lithium scandium hafnium nitride (Li2Sc2Hf2N5) [P-3m1, #164] was studied in DFT-r2SCAN, where its average surface energy γ_avg of the Wulff particle equals 0.79 J m⁻², its fractional area of the dominant set of symmetry-equivalent faces on the Wulff polyhedron equals 60 %, its flatness of the equilibrium crystal shape equals 3.58, its Wulff shape elongation equals 1, its Wulff shape sphericity Ψ equals 0.66 and its 5 nm particle formation energy equals -1.687 eV per atom. Within DFT-r2SCAN, Zr7Sn16TcO47F(021) surface [Cm, #8] (remark: may be polar) is found to have a surface energy of 1.19 J m⁻². Within DFT-r2SCAN, Ca2ZnGe2O7 [P-421m] is found to have a calculated direct band gap of 3.69 eV. Within DFT-r2SCAN, Mo2Ni21B6 [Fm-3m] is found to have a mass density of 8.82 g cm⁻³, an energy above the convex hull of competing phases of 4 meV/atom, an E_coh per atom of 5.25 eV per atom and a DOS at E_F of 0.58 per eV per atom. barium hafnium telluride (Ba2HfTe4) [Pbam, #55] was studied in the study of doping limits (r2SCAN+rVV10, against HSE06's band edges), where its p-type Fermi level limit above E_v equals -0.16 eV and its n-type doping limit (E_CBM − E_F) equals 0.02 eV. samarium ruthenium phosphide (SmRu2P2) [I4/mmm, #139] was studied in DFT-r2SCAN (remark: 4f moments left out), where its magnetic moment per atom equals 0.00 μ_B/atom. Sr3LaAl8 intermetallic [Pmma, #51] was studied in DFT-r2SCAN (remark: the magnetic order is undecided), where its magnetic moment per atom equals 0.07 μ_B/atom. Within DFT-r2SCAN, the (10-1) surface of Sr10As2Se7 [P21/c] is found to have a surface energy of 0.48 J m⁻².